Simulation summary

r²SCAN gives GaO in Imm2 (at 600 K) a phonon thermal conductivity of 14 W/mK, a κ_L (isotopically pure) of 14 W/mK, a lattice contribution to the thermal conductivity with 100 nm grains of 9.4 W/mK, a phonon thermal diffusivity of 5.6 mm²/s, a volumetric heat capacity at constant volume of 2.52 MJ/(m³ K) and a heat-capacity-weighted anharmonic linewidth (% of frequency) of 1.8.